compound, space group, method, shortest interatomic distance involving V [Å]
VNbO4, No. 7, DFT (PBEsol), 1.929